DFT results

crystal, symmetry, theory, result
Cu2GaScS4, I-4, WC, conduction-band effective mass 0.80 m_0
LaMnSb₂, P4/nmm, AM05, electronic DOS in a window of about ±0.2 eV centered on the Fermi energy 0.963 states/eV per atom; maximum local spin moment 3.487 μB